First-principles data

Compound & Space group & Case & Theory & Result \\
\hline
Zr2Ag & I4/mmm & at 6 GPa & PBE & D(E) averaged from about 0.2 eV below to about 0.2 eV above E$_{F}$ 0.703 states/eV per atom; ⟨v$_{F}$⟩ 4.059 10⁵ m/s \\
monoclinic SbNb$_{2}$VO$_{10}$ & Pm & - & r2SCAN & formation energy -2.39 eV per atom \\